PBEsol on rescaled r2SCAN geometries run on excess helium atom in a-W2N, in one cell, at the most stable site, with nearby atoms N 2.20, W 2.22, N 2.23, N 2.24, W 2.40, N 2.46, N 2.50, W 2.77 Å away, without zero-point energy (remark: not checked against measurements; a learned potential made the glass) finished: dissolution energy at the most stable site per atom, from He gas = 1.17 eV